Calculated properties

r2SCAN run on Ba3La6CoCu2 [P-31c] finished: DOS near EF (about ±0.4 eV) = 1.492 states/eV per atom, E − E(P-31m order, 67% unlike pairs) = -3.537 meV atom⁻¹